Computed values

Zn substituting for Ni at the Σ3 (112)[1-10] symmetric tilt grain boundary in NiAl with the CsCl structure, substitutional at the most compressed Ni site, one solute per 0.80 nm²; r2SCAN (remark: not checked against measurements); energy of the segregated solute minus that of the solute on a substitutional site in bulk NiAl: 0.13 eV